First-principles data

* a-SiO2 (4.1 OH/nm²), reaction O-H* + Hf(MeCp)2Me(OMe) → O-Hf(MeCp)2(OMe)* + CH4 (Hf(MeCp)2Me(OMe) = methoxo(methyl)bis(methylcyclopentadienyl)hafnium) at a full inhibitor layer of acetic acid (bound by AcOH + OH* → C2H3O2* + H2O; 3.4 per nm²), less one molecule per cell,, in-plane cell area 1.45 nm², pressure of the gas 10 Pa: transition-state theory on HSE06-D3(BJ)//r2SCAN+rVV10 (remark: not checked against measurements; one patch of a glass that a learned potential made; the slab has a lower form; with estimated vibrations) Arrhenius activation energy Ea with the adsorbed state as initial state, T = 250 °C 1.04 eV, common logarithm of the forward reaction rate coefficient (per second, from the adsorbed state) at 250 °C 2.9, log kb (base 10, backward reaction, s⁻¹) at 250 °C -7.8, log10 of the reaction probability at 250 °C -6.2